First-principles data

With harmonic transition-state theory on RPBE//rev-vdW-DF2, we obtain for the dissociation step *CH2CH → *CH2 + *CH on the (110) facet of CoAl terminated by both Al and Co a log10(kf/s⁻¹) at 200 °C of 0.0, a log10(kf/s⁻¹) at 300 °C of 2.3, a log10(kf/s⁻¹) at 400 °C of 4.0 and a log10 of the reverse rate coefficient in s⁻¹ per surface site at 300 °C, for unit coverages of the reacting species of 2.8.
With harmonic transition-state theory on r2SCAN+rVV10//rev-vdW-DF2, we obtain for the surface reaction Ta(NH)F4(a) → Ta(NH)F3(a) + F(a) on the N termination of ε-TaN(10-11) (remark: the same calculation in rev-vdW-DF2 missed its lab check on barriers; the barrier may be too low, as DFT didn't follow the whole path) a log10(kf/s⁻¹) at 200 °C of 11.3, a log10(kf/s⁻¹) at 300 °C of 11.6, a log10(kf/s⁻¹) at 400 °C of 11.8 and a log10 of the reverse rate coefficient in s⁻¹ per surface site at 300 °C, for unit coverages of the reacting species of 0.8.
With harmonic transition-state theory on r2SCAN+rVV10//rev-vdW-DF2, we obtain for HBr(ads) + O(ads) → OH(ads) + Br(ads) on Si-terminated Mo5Si3(110) (remark: the same calculation in rev-vdW-DF2 missed its lab check on barriers) a log10 of the forward rate constant in s⁻¹ at 200 °C, per site at unit coverages of 11.6, a log10 of the forward rate constant in s⁻¹ at 300 °C, per site at unit coverages of 11.7, a log10 of the forward rate constant in s⁻¹ at 400 °C, per site at unit coverages of 11.8 and a log10 of the reverse rate coefficient in s⁻¹ per surface site at 300 °C, for unit coverages of the reacting species of 1.5.
Calculations on the elementary step CH3CH* + * → CH3C* + H* on Ru(10-11) with harmonic transition-state theory on r2SCAN+rVV10//rev-vdW-DF2 (remark: the same calculation in rev-vdW-DF2 missed its lab check on barriers) yield a log10(kf/s⁻¹) at 200 °C of 13.0, a log10(kf/s⁻¹) at 300 °C of 13.1, a log10(kf/s⁻¹) at 400 °C of 13.1 and a log10 of the reverse rate coefficient in s⁻¹ per surface site at 300 °C, for unit coverages of the reacting species of 3.2.
Calculations on the reaction SiHOH* → SiOH* + H* on Si-terminated hexagonal MoSi2(10-11) with harmonic transition-state theory on r2SCAN+rVV10//rev-vdW-DF2 (remark: the same calculation in rev-vdW-DF2 missed its lab check on barriers; the saddle has no imaginary mode on a rigid slab) yield a log10(kf/s⁻¹) at 200 °C of 11.6, a log10(kf/s⁻¹) at 300 °C of 12.0, a log10(kf/s⁻¹) at 400 °C of 12.3 and a log10 of the reverse rate coefficient in s⁻¹ per surface site at 300 °C, for unit coverages of the reacting species of 7.7.
Calculations on N2H4* → NH2NH* + H* on Mo(110) already carrying 7.1 × 10¹⁴ F adatoms/cm² (1.12 nm² of surface per periodic cell) with harmonic transition-state theory on optB88-vdW//rev-vdW-DF2 (remark: the same calculation in rev-vdW-DF2 missed its lab check on clean surfaces' barriers; the layer rearranges into a higher form than its reference, and a lower one may exist) yield a log10(kf/s⁻¹) at 200 °C of 4.8, a log10(kf/s⁻¹) at 300 °C of 6.3, a log10(kf/s⁻¹) at 400 °C of 7.3 and a log10 of the reverse rate coefficient in s⁻¹ per surface site at 300 °C, for unit coverages of the reacting species of -0.2.
Calculations on the reaction C2H4* → 2 CH2* on Mo/N-terminated β-Mo2N(001) with harmonic transition-state theory on rev-vdW-DF2 (remark: this method missed its lab check on barriers) yield a log10(kf/s⁻¹) at 200 °C of -2.8, a log10(kf/s⁻¹) at 300 °C of 0.0, a log10(kf/s⁻¹) at 400 °C of 2.1, a log10 of the reverse rate coefficient in s⁻¹ per surface site at 300 °C, for unit coverages of the reacting species of -1.0 and a log₁₀ of the surface reaction probability per collision from the gas phase at 300 °C of -3.0.
Calculations on formation of NH2* and HF* from NH3* and F* on Al-terminated γ-TiAl(110) with harmonic transition-state theory on optB88-vdW//rev-vdW-DF2 (remark: the same calculation in rev-vdW-DF2 missed its lab check on barriers; a lower minimum lies just before the saddle) yield a log10 of the forward rate constant in s⁻¹ at 200 °C, per site at unit coverages of -3.4, a log10 of the forward rate constant in s⁻¹ at 300 °C, per site at unit coverages of -0.6 and a log10 of the forward rate constant in s⁻¹ at 400 °C, per site at unit coverages of 1.4.
Calculations on Al(C2H5)3I* dissociation to Al(C2H5)3* + I* on the Al3Sc(111) surface exposing both Al and Sc with harmonic transition-state theory on rev-vdW-DF2 (remark: this method missed its lab check on barriers) yield a log10(kf/s⁻¹) at 200 °C of 11.0, a log10(kf/s⁻¹) at 300 °C of 11.2, a log10(kf/s⁻¹) at 400 °C of 11.3 and a log10 of the reverse rate coefficient in s⁻¹ per surface site at 300 °C, for unit coverages of the reacting species of 7.8.
With harmonic transition-state theory on rev-vdW-DF2, we obtain for the reaction AlH(acac)* → AlH* + acac* on Al-terminated θ-CuAl2(001) (acac: acetylacetonate) (remark: this method missed its lab check on barriers; the surface itself rearranges) a log10(kf/s⁻¹) at 200 °C of 4.9, a log10(kf/s⁻¹) at 300 °C of 6.4, a log10(kf/s⁻¹) at 400 °C of 7.5 and a log10 of the reverse rate coefficient in s⁻¹ per surface site at 300 °C, for unit coverages of the reacting species of 8.2.
Calculations on *CH2CHCHCH2 + *O → *CH2CHCCH2 + *OH on Ir(211) with harmonic transition-state theory on optB88-vdW//rev-vdW-DF2 (remark: the same calculation in rev-vdW-DF2 missed its lab check on barriers) yield a log10 of the forward rate constant in s⁻¹ at 200 °C, per site at unit coverages of -9.7, a log10 of the forward rate constant in s⁻¹ at 300 °C, per site at unit coverages of -5.7, a log10 of the forward rate constant in s⁻¹ at 400 °C, per site at unit coverages of -2.9 and a log10 of the reverse rate coefficient in s⁻¹ per surface site at 300 °C, for unit coverages of the reacting species of -0.6.
With harmonic transition-state theory on rev-vdW-DF2, we obtain for *CH3C(CH)O + *O → *CH3C(C)O + *OH on Ni(111) (remark: this method missed its lab check on barriers) a log10 of the forward rate constant in s⁻¹ at 200 °C, per site at unit coverages of 0.5, a log10 of the forward rate constant in s⁻¹ at 300 °C, per site at unit coverages of 2.7, a log10 of the forward rate constant in s⁻¹ at 400 °C, per site at unit coverages of 4.2 and a log10 of the reverse rate coefficient in s⁻¹ per surface site at 300 °C, for unit coverages of the reacting species of 4.2.
With harmonic transition-state theory on RPBE//rev-vdW-DF2, we obtain for scission of chemisorbed PH3 into adsorbed PH2 and adsorbed H on CsCl-type RuSi(110) with Ru/Si termination (remark: the saddle is mainly another motion than the bond's breaking) a log10(kf/s⁻¹) at 200 °C of 8.2, a log10(kf/s⁻¹) at 300 °C of 8.8, a log10(kf/s⁻¹) at 400 °C of 9.3, a log10 of the reverse rate coefficient in s⁻¹ per surface site at 300 °C, for unit coverages of the reacting species of 8.7 and a log₁₀ of the surface reaction probability per collision from the gas phase at 300 °C of -0.1.
Calculations on IrCl2* dissociation to IrCl* + Cl* on the IrAl(110) surface exposing both Al and Ir with harmonic transition-state theory on rev-vdW-DF2 (remark: this method missed its lab check on barriers; only an estimate, as no saddle converged) yield a log10(kf/s⁻¹) at 200 °C of 9.5, a log10(kf/s⁻¹) at 300 °C of 10.2, a log10(kf/s⁻¹) at 400 °C of 10.6 and a log10 of the reverse rate coefficient in s⁻¹ per surface site at 300 °C, for unit coverages of the reacting species of 9.3.
Calculations on the elementary step NH* → H* + N* on C/Rh(111) (C precoverage 4.0 nm⁻²) (1.01 nm² of surface per periodic cell) with harmonic transition-state theory on RPBE//rev-vdW-DF2 (remark: the layer rearranges into a higher form than its reference, and a lower one may exist) yield a log10(kf/s⁻¹) at 200 °C of 1.6, a log10(kf/s⁻¹) at 300 °C of 3.6 and a log10(kf/s⁻¹) at 400 °C of 5.1.
Calculations on AlH2Br_ads → AlH2_ads + Br_ads on aluminum-terminated Al3Ti(110) with harmonic transition-state theory on RPBE//rev-vdW-DF2 yield a log10(kf/s⁻¹) at 200 °C of 10.0, a log10(kf/s⁻¹) at 300 °C of 10.5, a log10(kf/s⁻¹) at 400 °C of 10.9, a log10 of the reverse rate coefficient in s⁻¹ per surface site at 300 °C, for unit coverages of the reacting species of 12.1 and a log₁₀ of the surface reaction probability per collision from the gas phase at 300 °C of 0.0.
With harmonic transition-state theory on RPBE//rev-vdW-DF2, we obtain for C2H6* → 2 CH3* on Al-terminated RuAl(100) a log10(kf/s⁻¹) at 200 °C of -11.7, a log10(kf/s⁻¹) at 300 °C of -7.3, a log10(kf/s⁻¹) at 400 °C of -4.2, a log10 of the reverse rate coefficient in s⁻¹ per surface site at 300 °C, for unit coverages of the reacting species of -10.0 and a log₁₀ of the surface reaction probability per collision from the gas phase at 300 °C of -21.9.
Calculations on SiN* → N* + Si* on Ni-terminated δ-Ni2Si(100) (b < a < c setting) with harmonic transition-state theory on rev-vdW-DF2 (remark: this method missed its lab check on barriers) yield a log10(kf/s⁻¹) at 200 °C of 2.8, a log10(kf/s⁻¹) at 300 °C of 4.6 and a log10(kf/s⁻¹) at 400 °C of 5.8.
With harmonic transition-state theory on optB88-vdW//rev-vdW-DF2, we obtain for CH2CC* dissociation to CHCC* + H* on the NiSi(111) surface exposing both Ni and Si (remark: the same calculation in rev-vdW-DF2 missed its lab check on barriers) a log10(kf/s⁻¹) at 200 °C of 5.0, a log10(kf/s⁻¹) at 300 °C of 6.4, a log10(kf/s⁻¹) at 400 °C of 7.4 and a log10 of the reverse rate coefficient in s⁻¹ per surface site at 300 °C, for unit coverages of the reacting species of 3.1.
Calculations on the reaction cyclo[CH(SiH2)CHCHCHCH]* → cyclo[CH(SiH)CHCHCHCH]* + H* on Si-terminated NiSi2(111) with harmonic transition-state theory on r2SCAN+rVV10//rev-vdW-DF2 (remark: the same calculation in rev-vdW-DF2 missed its lab check on barriers; the saddle has no imaginary mode on a rigid slab; the barrier may be too low, as DFT didn't follow the whole path) yield a log10(kf/s⁻¹) at 200 °C of 3.0, a log10(kf/s⁻¹) at 300 °C of 4.7, a log10(kf/s⁻¹) at 400 °C of 5.8 and a log10 of the reverse rate coefficient in s⁻¹ per surface site at 300 °C, for unit coverages of the reacting species of 4.3.
Calculations on Ti(HF)N* formation from Ti(NH)F* on N/Ti-terminated TiN(100) with harmonic transition-state theory on RPBE//rev-vdW-DF2 (remark: probably too high; no saddle, and the path may rise further; a reactant or product has no intact minimum) yield a log10(kf/s⁻¹) at 200 °C of -13.0, a log10(kf/s⁻¹) at 300 °C of -8.2 and a log10(kf/s⁻¹) at 400 °C of -4.8.
With harmonic transition-state theory on rev-vdW-DF2, we obtain for the dissociation of cyclo[C(CH3)(SiI)CHCHCHCH]* into cyclo[C(CH3)(Si)CHCHCHCH]* and I* on the Si-terminated PtSi(011) surface (axes b < a < c) (remark: this method missed its lab check on barriers; the saddle has no imaginary mode on a rigid slab) a log10(kf/s⁻¹) at 200 °C of 11.9, a log10(kf/s⁻¹) at 300 °C of 12.0, a log10(kf/s⁻¹) at 400 °C of 12.0 and a log10 of the reverse rate coefficient in s⁻¹ per surface site at 300 °C, for unit coverages of the reacting species of 8.7.
With harmonic transition-state theory on RPBE//rev-vdW-DF2, we obtain for the reaction CHCHCHCHCH* → CHCHCHCCH* + H* on Si-terminated NbSi2(10-12) a log10(kf/s⁻¹) at 200 °C of 6.3, a log10(kf/s⁻¹) at 300 °C of 7.5, a log10(kf/s⁻¹) at 400 °C of 8.3 and a log10 of the reverse rate coefficient in s⁻¹ per surface site at 300 °C, for unit coverages of the reacting species of 3.5.